Simulation summary

The (11-20) surface of Au3Zn (space group P-6m2) (7.3 Å film) was studied in HSEsol, where its WF equals 4.7 eV.
The (110) face of NbTi (space group P4/mmm) (slab thickness = 7.2 Å) was studied in HSE12, where its WF equals 4.9 eV.
Within r²SCAN, the (001) face of BiSc$_3$Te$_2$ (space group Immm) (slab thickness = 12.4 Å) is found to have a WF of 3.2 eV.
Within PBEsol+SOC, the (110) face of Al$_2$Co$_3$Mo (space group P4/mmm) (slab thickness = 3.9 Å) is found to have a WF of 4.6 eV.
The (100) face of Al$_3$CuRu$_2$ (space group P4/nmm) (slab thickness = 4.2 Å) was studied in HSE12s, where its WF equals 4.5 eV.
Within r2SCAN+D3(BJ), a 2D slab of RuI$_3$ (space group P-31m) (1L) is found to have a WF of 5.3 eV.
Within r2SCAN+SOC, the (10-10) face of GaPd$_2$RhSc$_4$ (space group R-3m) (slab thickness = 5.3 Å) is found to have a WF of 3.4 eV.
The (001) face of La$_4$CaTe$_5$ (space group I4/mmm) (slab thickness = 16.0 Å) was studied in r²SCAN, where its WF equals 2.9 eV.